At the r2SCAN+rVV10 level, AgAs2AuSr2 (P-6m2) shows a number of electrons in occupied 4p states per As atom of 4.5 and an occupied As 4p band center relative to the Fermi level of -3.08 eV.
At the DFT-r2SCAN level, ZrPtCuSi2 (I-4m2) shows a number of electrons in occupied 3p states per Si atom of 3.1 and an occupied Si 3p band center relative to the Fermi level of -4.65 eV.